We ran r2SCAN+rVV10 on a neutral C atom on Si's site in clean Si(001)-2×1, strained by −3.0% in its plane (2.22 nm² surface cell) and found that its Hirshfeld charge of the C atom (in the top atomic layer) is -0.32 e, its Hirshfeld charge of the C atom (in the second atomic layer) is -0.28 e, its Hirshfeld charge of the C atom (in the third atomic layer (between the dimer rows)) is -0.26 e, its Hirshfeld charge of the C atom (in the fourth atomic layer (between the dimer rows)) is -0.26 e, its Hirshfeld charge of the C atom (in the fourth atomic layer (under a dimer row)) is -0.27 e and its Hirshfeld charge of the C atom (in the sixth atomic layer) is -0.26 e.